When the Mg8Bi(100) surface in I4/mmm (film 19.4 angstroms in thickness) is calculated with HSE06 hybrid DFT (remark: doubtful), the mean density of states in a window of roughly ±0.2 eV centred on EF is 0.341 states/eV per atom. We ran r2SCAN meta-GGA on the Ta2Mo2CN(10-10) surface in P-3m1 (film 13.4 angstroms in thickness) and found that its mean density of states in a window of roughly ±0.2 eV centred on EF is 0.655 states/eV per atom. We ran r²SCAN+rVV10 on the V4W3Cr(110) surface in P4/mmm (film 4.3 angstroms in thickness) and found that its mean density of states in a window of roughly ±0.2 eV centred on EF is 1.488 states/eV per atom. When Ta2Co in I4/mcm is calculated with DFT (PBEsol), the mean density of states in a window of roughly ±0.2 eV centred on EF is 0.833 states/eV per atom. We ran DFT (PBEsol) on the MnAlB(010) surface in C2/m (film 8.7 angstroms in thickness) and found that its mean density of states in a window of roughly ±0.2 eV centred on EF is 0.532 states/eV per atom, its spin polarization near the Fermi level is -18.92 % and its maximum atom-resolved spin moment is 1.917 μB. We ran DFT (PBEsol) on the (10-10) surface of Au3Ag3Al2 in P-62m (6.3 Å film) and found that its mean density of states in a window of roughly ±0.2 eV centred on EF is 0.339 states/eV per atom. When the Mg6Ir2Ag(0001) surface in P-3m1 (film 8.5 angstroms in thickness) is calculated with r2SCAN meta-GGA, the mean density of states in a window of roughly ±0.2 eV centred on EF is 0.309 states/eV per atom. When a (0001) surface slab of Ba (~14 Å thick) is calculated with PBEsol+SOC, the mean density of states in a window of roughly ±0.2 eV centred on EF is 1.771 states/eV per atom. We ran TM on the Y2IrNi(010) surface in Amm2 (film 11.6 angstroms in thickness) and found that its mean density of states in a window of roughly ±0.2 eV centred on EF is 0.731 states/eV per atom. When Pt2Pd3Zn2 in C2/m is calculated with HSE06 hybrid DFT, the mean density of states in a window of roughly ±0.2 eV centred on EF is 0.365 states/eV per atom. When the MnAu2Ag(100) surface in I-4m2 (film 6.0 angstroms in thickness) is calculated with DFT-LDA, the mean density of states in a window of roughly ±0.2 eV centred on EF is 0.466 states/eV per atom and the maximum atom-resolved spin moment is 4.147 μB. When the (10-10) surface of LaCoZn in P-62m (6.1 Å film) is calculated with r²SCAN+rVV10 (remark: doubtful), the mean density of states in a window of roughly ±0.2 eV centred on EF is 0.652 states/eV per atom. When the (110) surface of VPd2Au2 in I4/mmm (3.9 Å film) is calculated with HSE06 hybrid DFT, the mean density of states in a window of roughly ±0.2 eV centred on EF is 0.519 states/eV per atom. When Hf3Au2CuAl3 in P-62m is calculated with DFT (PBEsol), the mean density of states in a window of roughly ±0.2 eV centred on EF is 0.393 states/eV per atom, the modulus of rigidity (Hill average) is 70.29 GPa, the E_VRH is 182.1 GPa, the stiffness matrix element C11 is 230.1 GPa, the stiffness matrix element C12 is 94.21 GPa and the stiffness matrix element C13 is 123.6 GPa. We ran rev-vdW-DF2 on the Rh3GeBi2(100) surface in Cmc2_1 (film 11.6 angstroms in thickness) and found that its mean density of states in a window of roughly ±0.2 eV centred on EF is 0.686 states/eV per atom. We ran PBEsol+SOC on Sc2RuCo in Fm-3m and found that its mean density of states in a window of roughly ±0.2 eV centred on EF is 0.654 states/eV per atom.